DFT results

Task: estimate the LAK on r2SCAN geometries result for an O atom (bonded to 1 In, 1 Ga and 1 Zn; 2.69 Å from the defect) at an O vacancy holding two H (charge +2; as one H on metal and a hydroxyl; the missing O was bonded to 2 In and 2 Zn; nearest metals In at 1.9 Å, Zn at 2.1 Å, Zn at 2.2 Å, Ga at 3.1 Å and In at 3.2 Å) in amorphous phase of In-Ga-Zn-O with 1:1:4 cation stoichiometry (remark: such values missed their lab check; a learned potential made the glass).
Answer: C_Q(¹⁷O) -2.80 MHz

Task: estimate the DFT (r2SCAN) result for an O atom (bonded to 2 Ga and 1 Zn; to 3 Ga and 1 Zn without the defect; 2.74 Å from the defect) at interstitial H (charge +1; as a hydroxyl; nearest metals Ga at 2.3 Å, Zn at 2.4 Å, Zn at 2.4 Å, Ga at 2.7 Å and Ga at 3.0 Å) in amorphous phase of In-Ga-Zn-O with 1:4:1 cation stoichiometry (remark: such values missed their lab check; a learned potential made the glass).
Answer: C_Q(¹⁷O) -4.22 MHz and η (EFG) 0.56

Q: What does HSE06 on r2SCAN geometries give for an O atom (bonded to 3 In and 1 Ga; 3.31 Å from the defect) at interstitial H (charge +1; as a hydroxyl; nearest metals Ga at 2.4 Å, In at 2.6 Å, Ga at 2.9 Å, In at 2.9 Å and In at 3.1 Å) in amorphous indium gallium oxide with an atomic In:Ga ratio of 2:1 (remark: such values missed their lab check; a learned potential made the glass; the sign means little, as η is near 1)?
A: The C_Q(¹⁷O) is -2.31 MHz.

Q: What does DFT (r2SCAN) give for an O atom (bonded to 2 In and 2 Ga; 3.09 Å from the defect) at an O vacancy holding one H (charge +1; as H on metal; the missing O was bonded to 3 In; nearest metals In at 2.0 Å, In at 2.1 Å, In at 2.3 Å, Zn at 2.8 Å and Ga at 3.3 Å) in amorphous phase of In-Ga-Zn-O with 3:1:1 cation stoichiometry (remark: such values missed their lab check; a learned potential made the glass; includes a lasting rearrangement of the glass)?
A: The C_Q(¹⁷O) is -1.82 MHz and the η (EFG) is 0.80.

Q: What does DFT (r2SCAN) give for an O atom (bonded to 1 Ga and 2 Zn at 1.80 to 1.91 Å) in amorphous gallium zinc oxide with an atomic Ga:Zn ratio of 1:1 (defect-free, melt-quenched sample 8) (remark: such values missed their lab check; a learned potential made the glass)?
A: The C_Q(¹⁷O) is 5.04 MHz and the η (EFG) is 0.10.

Task: estimate the HSE06 on r2SCAN geometries result for an O atom (bonded to 1 In and 3 Zn; 3.62 Å from the defect) at an O vacancy (charge 0; the missing O was bonded to 3 In and 1 Zn; nearest metals In at 1.7 Å, In at 2.2 Å, Zn at 2.3 Å, In at 2.7 Å and Zn at 3.4 Å) in amorphous indium zinc oxide with an atomic In:Zn ratio of 2:1 (remark: such values missed their lab check; a learned potential made the glass; it may ionize in a larger cell).
Answer: C_Q(¹⁷O) 1.55 MHz

Task: estimate the HSE06 on r2SCAN geometries result for an O atom (bonded to 1 In and 3 Zn at 1.96 to 2.21 Å) in amorphous InGaZnO4 (cooled at 3 K/ps) (defect-free, quenched sample 6) (remark: such values missed their lab check; a learned potential made the glass).
Answer: C_Q(¹⁷O) 3.62 MHz

Q: What does DFT (r2SCAN) give for an O atom (bonded to 1 In and 2 Zn at 1.92 to 2.07 Å) in amorphous In-Ga-Zn oxide (In:Ga:Zn = 1:3:6) (defect-free, quenched sample 7) (remark: such values missed their lab check; a learned potential made the glass)?
A: The C_Q(¹⁷O) is 3.86 MHz and the η (EFG) is 0.57.

Task: estimate the DFT (r2SCAN) result for an O atom (bonded to 4 In; 3.69 Å from the defect) at an O vacancy holding one H (charge +1; as H on metal; the missing O was bonded to 3 In and 1 Zn; nearest metals In at 1.8 Å, In at 2.0 Å, Zn at 2.2 Å, In at 2.4 Å and In at 3.4 Å) in amorphous indium zinc oxide with an atomic In:Zn ratio of 5:1 (remark: such values missed their lab check; a learned potential made the glass; includes a lasting rearrangement of the glass).
Answer: C_Q(¹⁷O) 2.80 MHz and η (EFG) 0.55

Q: What does DFT (r2SCAN) give for an O atom (bonded to 1 In, 1 Ga and 1 Zn at 1.82 to 2.05 Å) in amorphous phase of In-Ga-Zn-O with 1:2:1 cation stoichiometry (defect-free, melt-quenched sample 6) (remark: such values missed their lab check; a learned potential made the glass)?
A: The C_Q(¹⁷O) is 4.98 MHz and the η (EFG) is 0.57.

Q: What does DFT (r2SCAN) give for an O atom (neighbours Ga at 1.88 Å (which has 5 O), Ga at 1.90 Å (4 O), Ga at 1.98 Å (6 O), Zn at 2.48 Å (4 O); 2.59 Å from the defect) at interstitial H (charge -1; as H on metal; nearest metals Zn at 1.7 Å, Ga at 1.7 Å, Zn at 2.5 Å, Ga at 2.9 Å and Ga at 3.1 Å) in amorphous Ga-Zn oxide (Ga:Zn = 5:1) (remark: such values missed their lab check; a learned potential made the glass; usually not the lowest form at this charge)?
A: The C_Q(¹⁷O) is 4.15 MHz and the η (EFG) is 0.64.

Task: estimate the LAK on r2SCAN geometries result for an O atom (bonded to 3 In and 1 Ga; 3.01 Å from the defect) at interstitial H (charge +1; as a hydroxyl; nearest metals In at 2.6 Å, In at 2.6 Å, Ga at 2.6 Å, Ga at 2.7 Å and In at 3.0 Å) in amorphous phase of In-Ga-Zn-O with 3:2:1 cation stoichiometry (remark: such values missed their lab check; a learned potential made the glass).
Answer: C_Q(¹⁷O) 2.95 MHz

Task: estimate the DFT (r2SCAN) result for an O atom (bonded to 3 Ga; 3.62 Å from the defect) at an O vacancy (charge 0; the missing O was bonded to 3 Ga; nearest metals Ga at 1.4 Å, Ga at 1.7 Å, Ga at 2.3 Å, Ga at 3.3 Å and Ga at 3.4 Å) in Ga2O3 in the amorphous state (remark: such values missed their lab check; a learned potential made the glass; includes a lasting rearrangement of the glass).
Answer: C_Q(¹⁷O) 5.64 MHz and η (EFG) 0.30

Q: What does DFT (r2SCAN) give for an O atom (bonded to 2 In and 1 Ga; 3.04 Å from the defect) at an O vacancy holding two H (charge +2; as one H on metal and a hydroxyl; the missing O was bonded to 1 In and 2 Ga; nearest metals Ga at 1.9 Å, In at 1.9 Å, Ga at 3.1 Å, Ga at 3.2 Å and Ga at 3.6 Å) in amorphous phase of In-Ga-Zn-O with 2:3:1 cation stoichiometry (remark: such values missed their lab check; a learned potential made the glass; includes a lasting rearrangement of the glass)?
A: The C_Q(¹⁷O) is 4.56 MHz and the η (EFG) is 0.50.

Task: estimate the HSE06 on r2SCAN geometries result for an O atom (bonded to 3 Ga; 2.71 Å from the defect) at an O vacancy holding one H (charge +1; as H on metal; the missing O was bonded to 2 Ga and 1 Zn; nearest metals Ga at 2.1 Å, Zn at 2.4 Å, Ga at 2.5 Å, Ga at 2.6 Å and Zn at 3.2 Å) in amorphous gallium zinc oxide with an atomic Ga:Zn ratio of 2:1 (remark: such values missed their lab check; a learned potential made the glass).
Answer: C_Q(¹⁷O) 5.53 MHz

Q: What does LAK on r2SCAN geometries give for an O atom (bonded to 1 In, 1 Ga and 1 Zn; to 2 In, 1 Ga and 1 Zn without the defect; 3.50 Å from the defect) at interstitial H (charge -1; as a hydroxyl; nearest metals Zn at 2.5 Å, Zn at 2.8 Å, In at 2.8 Å, In at 2.8 Å and Zn at 2.8 Å) in amorphous In-Ga-Zn oxide (In:Ga:Zn = 5:1:3) (remark: such values missed their lab check; a learned potential made the glass; it may ionize in a larger cell; metals trap two of the electrons, and in HSE06 such forms are almost never as stable as charge +1; includes a lasting rearrangement of the glass)?
A: The C_Q(¹⁷O) is 2.82 MHz.

Q: What does LAK on r2SCAN geometries give for an O atom (bonded to 2 In and 1 Ga; 2.58 Å from the defect) at interstitial H (charge -1; as a hydroxyl; nearest metals Ga at 2.3 Å, Ga at 2.5 Å, In at 2.6 Å, Ga at 2.6 Å and In at 2.9 Å) in amorphous In-Ga oxide (In:Ga = 1:1) (remark: such values missed their lab check; a learned potential made the glass; metals trap two of the electrons, and in HSE06 such forms are almost never as stable as charge +1; includes a lasting rearrangement of the glass)?
A: The C_Q(¹⁷O) is 5.51 MHz.

Task: estimate the DFT (r2SCAN) result for an O atom (bonded to 3 In; to 4 In without the defect; 3.25 Å from the defect) at interstitial H (charge +1; as a hydroxyl; nearest metals In at 2.5 Å, In at 2.6 Å, In at 2.7 Å, In at 2.8 Å and In at 3.0 Å) in In2O3 in the amorphous state (remark: such values missed their lab check; a learned potential made the glass).
Answer: C_Q(¹⁷O) 2.70 MHz and η (EFG) 0.54

Q: What does DFT (r2SCAN) give for an O atom (bonded to 1 In and 2 Ga; 3.63 Å from the defect) (the lower in coupling of 2 such) at an O vacancy (charge 0; the missing O was bonded to 3 Ga; nearest metals Ga at 1.4 Å, Ga at 1.6 Å, Ga at 2.8 Å, Ga at 3.2 Å and Ga at 3.4 Å) in amorphous indium gallium oxide with an atomic In:Ga ratio of 1:5 (remark: such values missed their lab check; a learned potential made the glass)?
A: The C_Q(¹⁷O) is -3.54 MHz and the η (EFG) is 0.32.

Q: What does LAK on r2SCAN geometries give for an O atom (bonded to 3 In and 1 Zn; 3.41 Å from the defect) at an O vacancy (charge +2; the missing O was bonded to 1 In and 3 Zn; nearest metals Zn at 2.4 Å, Zn at 2.5 Å, Zn at 2.7 Å, Zn at 3.1 Å and In at 3.1 Å) in amorphous indium zinc oxide with an atomic In:Zn ratio of 1:5 (remark: such values missed their lab check; a learned potential made the glass; includes a lasting rearrangement of the glass)?
A: The C_Q(¹⁷O) is -2.69 MHz.

Q: What does HSE06 on r2SCAN geometries give for an O atom (bonded to 3 In; 2.54 Å from the defect) at interstitial H (charge -1; as a hydroxyl; nearest metals In at 2.7 Å, In at 2.8 Å, In at 2.8 Å, In at 3.0 Å and In at 3.0 Å) in amorphous In-Ga-Zn oxide (In:Ga:Zn = 10:1:1) (remark: such values missed their lab check; a learned potential made the glass; metals trap two of the electrons, and in HSE06 such forms are almost never as stable as charge +1; includes a lasting rearrangement of the glass)?
A: The C_Q(¹⁷O) is 5.37 MHz.

Q: What does HSE06 on r2SCAN geometries give for an O atom (bonded to 2 In and 1 Ga; 3.83 Å from the defect) at an O vacancy (charge 0; the missing O was bonded to 3 In and 1 Zn; nearest metals Zn at 1.5 Å, In at 2.1 Å, In at 2.1 Å, In at 2.6 Å and In at 3.5 Å) in amorphous phase of In-Ga-Zn-O with 2:1:1 cation stoichiometry (remark: such values missed their lab check; a learned potential made the glass; it may ionize in a larger cell)?
A: The C_Q(¹⁷O) is 5.53 MHz.

Q: What does DFT (r2SCAN) give for an O atom (bonded to 3 Zn; 2.87 Å from the defect) at interstitial H (charge -1; as a hydroxyl; nearest metals Zn at 2.4 Å, Zn at 2.9 Å, In at 2.9 Å, Zn at 2.9 Å and In at 3.0 Å) in amorphous indium zinc oxide with an atomic In:Zn ratio of 1:3 (remark: such values missed their lab check; a learned potential made the glass; it may ionize in a larger cell; metals trap two of the electrons, and in HSE06 such forms are almost never as stable as charge +1; includes a lasting rearrangement of the glass)?
A: The C_Q(¹⁷O) is 4.40 MHz and the η (EFG) is 0.82.

Q: What does LAK on r2SCAN geometries give for an O atom (bonded to 2 In and 2 Zn; 2.91 Å from the defect) at an O vacancy holding one H (charge +1; as H on metal; the missing O was bonded to 1 In and 3 Zn; nearest metals Zn at 1.9 Å, Zn at 2.0 Å, In at 2.3 Å, Zn at 2.6 Å and Zn at 3.4 Å) in amorphous indium zinc oxide with an atomic In:Zn ratio of 1:2 (remark: such values missed their lab check; a learned potential made the glass)?
A: The C_Q(¹⁷O) is 2.26 MHz.

Q: What does DFT (r2SCAN) give for an O atom (bonded to 3 In and 1 Ga; 3.10 Å from the defect) at an O vacancy (charge +2; the missing O was bonded to 2 Ga; nearest metals Ga at 2.2 Å, Ga at 2.7 Å, Ga at 2.9 Å, In at 3.4 Å and In at 3.5 Å) in amorphous indium gallium oxide with an atomic In:Ga ratio of 1:2 (remark: such values missed their lab check; a learned potential made the glass)?
A: The C_Q(¹⁷O) is -1.86 MHz and the η (EFG) is 0.65.

Task: estimate the HSE06 on r2SCAN geometries result for an O atom (bonded to 1 Ga and 2 Zn at 1.85 to 1.98 Å) in amorphous Ga-Zn oxide (Ga:Zn = 1:5) (defect-free, quenched sample 5) (remark: such values missed their lab check; a learned potential made the glass).
Answer: C_Q(¹⁷O) 5.22 MHz

Task: estimate the DFT (r2SCAN) result for an O atom (bonded to 3 In and 1 Zn; 3.86 Å from the defect) at interstitial H (charge -1; as H on metal; nearest metals Zn at 1.9 Å, In at 1.9 Å, Zn at 2.1 Å, Zn at 2.2 Å and In at 3.4 Å) in amorphous phase of In-Ga-Zn-O with 2:1:3 cation stoichiometry (remark: such values missed their lab check; a learned potential made the glass; usually not the lowest form at this charge; includes a lasting rearrangement of the glass).
Answer: C_Q(¹⁷O) 2.64 MHz and η (EFG) 0.32

Task: estimate the DFT (r2SCAN) result for an O atom (bonded to 1 In and 3 Zn at 1.89 to 2.14 Å) in amorphous indium zinc oxide with an atomic In:Zn ratio of 1:1 (defect-free, melt-quenched sample 7) (remark: such values missed their lab check; a learned potential made the glass).
Answer: C_Q(¹⁷O) -2.38 MHz and η (EFG) 0.27

Task: estimate the DFT (r2SCAN) result for an O atom (bonded to 1 Ga and 3 Zn; 3.08 Å from the defect) at interstitial H (charge +1; as a hydroxyl; nearest metals Zn at 2.5 Å, Zn at 2.5 Å, Zn at 2.5 Å, Zn at 2.8 Å and Zn at 2.8 Å) in amorphous gallium zinc oxide with an atomic Ga:Zn ratio of 1:2 (remark: such values missed their lab check; a learned potential made the glass).
Answer: C_Q(¹⁷O) -2.51 MHz and η (EFG) 0.52